Computed values

According to DFT (PBEsol), ordered CuSnP1.5Sb0.5 [C2, no. 5] has an electronic density of states near the Fermi level (within about 0.2 eV) of 0.421 states/eV per atom.
According to SOGGA11, BaNiGe3 [I4mm, no. 107] has an electronic density of states near the Fermi level (within about 0.2 eV) of 0.410 states/eV per atom.